First-principles data

When Al3NPAs (space group P3m1) (biaxially strained by -2.4% in the (0001) plane, cell otherwise fixed) is calculated with CHGNet 0.3.0+D3(BJ) (machine-learned potential) (remark: doubtful: it relaxed to a cell whose proportions differ from the given one's by over 8%), the energy relative to the unstrained cell is 8.165 meV/atom and the mean in-plane stress, positive in tension is -3.718 GPa.
We ran PBEsol on CdZnO2 (space group P3m1) (-2% strain applied along the [0001] axis) and found that its energy relative to the unstrained cell is 1.878 meV/atom and its uniaxial stress, positive in tension is -2.026 GPa.